rev-vdW-DF2//r2SCAN+rVV10 predicts that the reaction OH* + MeSO3H → O3SMe* + H2O (surface group's replacement) on hexagonal La<sub>2</sub>O<sub>3</sub>(0001) hydroxylated to 10.0 OH/nm² (lateral cell area of 1.20 nm²) (remark: not checked against measurements) has a ΔE<sub>rxn</sub> from the separated reactants to the separated products, at the most favourable site found of -1.58 eV.
HSE06-D3(BJ)//r2SCAN+rVV10 gives the reaction O-H* + O-Si(SiCl3)Cl2* → (O)2Si(SiCl3)Cl* + HCl (later ligand exchange; following O-H* + Si2Cl6 → O-Si(SiCl3)Cl2* + HCl; the grafted Si is bonded to one O of the surface; SiCl3 = trichlorosilyl) on Si(100)-(2×1), with one OH and one H on each dimer, and every OH on the same side of the row (1.18 nm² cell) (remark: not checked against measurements; may be largely strain) an E<sub>rxn</sub> to fully separated products of 0.61 eV and a reaction energy, final state = products on the surface before desorption of 0.84 eV.
r2SCAN+rVV10//rev-vdW-DF2 gives the reaction Ti(C2H4)CpCl2* → TiCpCl2* + C2H4* on Al-terminated Al3Ti(110) (remark: this method puts whole depositions too far uphill; may include the slab's own magnetism) a ΔE<sub>rxn</sub> (species adsorbed separately) of -0.76 eV.
optB88-vdW//rev-vdW-DF2 gives the fragmentation of surface-bound MoO(NH) into surface-bound MoO and NH on the (001) face of beta-Mo<sub>2</sub>N terminated by molybdenum and nitrogen (remark: this method puts whole depositions too far uphill) a ΔE<sub>rxn</sub> (species adsorbed separately) of 0.90 eV.
optB88-vdW//rev-vdW-DF2 gives the reaction NH3* → NH2* + H* on Ru(0001) precovered with 0.6 cymene per nm² (1.59 nm² cell, cymene: p-cymene) (remark: not checked against measurements) a ΔE<sub>rxn</sub> (species adsorbed separately) of -0.16 eV.
rev-vdW-DF2//r2SCAN+rVV10 gives the etch step (*O)3Si(CH3) + HF(g) + H2O(g) → (*O)3SiF + CH4(g) + H2O(g) (HF replacing CH3, with H2O as the proton's relay) on a-SiO<sub>2</sub> with 4.1 Si-CH<sub>3</sub> groups/nm² (at the Si atom initially coordinated to three O at 1.61, 1.64 and 1.66 Å and one C at 1.84 Å, breaking the 1.84 Å bond, 1.45 nm² supercell) (remark: not checked against measurements; may include the release of crowding strain; one patch of a glass that a learned potential made; one site of one small amorphous model) an overall reaction energy (isolated reactants to isolated products) of -1.55 eV, a reaction energy from separated reactants to adsorbed products of -2.01 eV and an E<sub>des</sub> (both gaseous products together) of 0.46 eV.
optB88-vdW//rev-vdW-DF2 gives Rh(CH<sub>2</sub>CHCH<sub>2</sub>)<sub>2</sub>(CH<sub>2</sub>CHCH)* → Rh(CH<sub>2</sub>CHCH<sub>2</sub>)<sub>2</sub>* + CH<sub>2</sub>CHCH* on Rh(111) (remark: this method puts whole depositions too far uphill) a ΔE<sub>rxn</sub> (species adsorbed separately) of -0.08 eV.
RPBE//rev-vdW-DF2 gives the reaction CHOH* → HCO* + H* on Mo(111) (remark: not checked against measurements) a ΔE<sub>rxn</sub> (species adsorbed separately) of -0.84 eV.